DFT results

C (Fd-3m), Be on C's site next to Sn on C's site, charge -1, spin 1/2, about C3v symmetry, nucleus: C with 4 C at 1.52 to 1.57 Å and 1 Be at 2.06 Å, 2.06 Å from the atom with the most spin, mean of 3 alike; HSE; principal ¹³C hyperfine value (smallest in size) 20.0 MHz; principal ¹³C hyperfine value (middle in size) 20.1 MHz; principal ¹³C hyperfine value (largest in size) 26.5 MHz; core-polarization part of the isotropic ¹³C hyperfine coupling -0.17 MHz
4H-SiC (P6₃mc), Sc dopant on a Si site, 4H polytype, charge 0, spin 1/2, on the quasi-cubic site of Si, about Cs symmetry, nucleus: C with 4 Si at 1.90 to 1.93 Å, 3.18 Å from the atom with the most spin; HSE; principal ¹³C hyperfine value (smallest in size) -1.01 MHz; principal ¹³C hyperfine value (middle in size) -1.28 MHz; principal ¹³C hyperfine value (largest in size) 9.08 MHz; core-polarization part of the isotropic ¹³C hyperfine coupling -3.94 MHz